formula; system; method; remark; result
clean AlN(000-1)-(2×2) with Al adatoms; "reaction Al(CH3)3(g) → Al(CH3)2* + CH3* (dissociative adsorption; Al(CH3)2 goes to the N rest atom and CH3 to the Al adatom) at an adatom and the nearest rest atom (bare Al and bare N), 1.00 nm² cell"; r2SCAN+rVV10; -; "Bader charge of the reacting N atom at the transition state -2.51 e; Bader charge of the reacting C atom at the transition state -0.99 e"
Cl/NH-terminated β-Si3N4(0001) (6.0 Cl/nm², 6.0 NH/nm²); "etch step (*N)2SiCl2 + HF(g) → (*N)SiCl2F + *NH (HF breaking the Si-N back bond; once the site has reacted with 1 HCl; the site also has a dative bond to *NH2), 1.50 nm² cell"; r2SCAN+rVV10; charges from the smooth valence density; "Bader charge of the reacting N atom at the transition state -2.16 e; Bader charge of the reacting Si atom at the transition state 2.95 e; Bader charge of the reacting F atom at the transition state -0.78 e; Bader charge of the reacting H atom at the transition state 0.62 e"